{"compound": "NaCu2S2", "space_group": "C2/m, No. 12", "method": "r²SCAN+rVV10", "formation energy from the elements [eV atom⁻¹]": -0.59}
{"compound": "AcBiSb2O8", "space_group": "C2, No. 5", "method": "r²SCAN", "formation energy from the elements [eV atom⁻¹]": -2.00}
{"compound": "MgAuAl", "space_group": "F-43m", "method": "PBE", "formation energy from the elements [eV atom⁻¹]": -0.43}
{"compound": "Ba2Ge5Si3O18", "space_group": "P-6", "method": "r²SCAN+rVV10", "formation energy from the elements [eV atom⁻¹]": -2.52}
{"compound": "Y2Mg3P4", "space_group": "P6_3mc, No. 186", "method": "r²SCAN", "formation energy from the elements [eV atom⁻¹]": -1.24}
{"compound": "o-silicon phosphide", "method": "r²SCAN+rVV10", "formation energy from the elements [eV atom⁻¹]": -0.17, "lab value": "formation enthalpy = -61.9 kJ/mol (298 K)"}
{"compound": "Pt2AgIn", "space_group": "I4/mmm, No. 139", "method": "r²SCAN", "formation energy from the elements [eV atom⁻¹]": -0.37}
{"compound": "Bi2Cl", "space_group": "C2/m, No. 12", "method": "r²SCAN+D4", "formation energy from the elements [eV atom⁻¹]": -0.49}
{"compound": "Na2HgO2", "space_group": "I4/mmm", "method": "r²SCAN", "formation energy from the elements [eV atom⁻¹]": -1.22}
{"compound": "Y3H2S3", "space_group": "I4/mmm, No. 139", "method": "r²SCAN+rVV10", "formation energy from the elements [eV atom⁻¹]": -1.83}
{"compound": "La2FePtO6", "space_group": "C2/m", "method": "r²SCAN", "formation energy from the elements [eV atom⁻¹]": -2.41}
{"compound": "NiSi2P3", "space_group": "Cc, No. 9", "method": "r²SCAN", "formation energy from the elements [eV atom⁻¹]": -0.30}
{"compound": "Ca3Dy3(BO3)5", "space_group": "P6_3mc, No. 186", "method": "PBEsol", "formation energy from the elements [eV atom⁻¹]": -3.06}
{"compound": "Cs3PdH4F", "space_group": "P4/mmm, No. 123", "method": "r²SCAN+rVV10", "formation energy from the elements [eV atom⁻¹]": -0.92}
{"compound": "Hf2ZnH2", "space_group": "I4/mmm, No. 139", "method": "r²SCAN", "formation energy from the elements [eV atom⁻¹]": -0.40}
{"compound": "ThPdAg", "space_group": "I4/mmm, No. 139", "method": "PBE", "formation energy from the elements [eV atom⁻¹]": -0.47}